Computed values

Calculations on MgNiSiO4 olivine with r2SCAN+U yield a magnetization M of 0.00 μ_B/atom. Calculations on spinel CuRh2Se4 with r2SCAN+rVV10 yield a magnetization M of 0.00 μ_B/atom.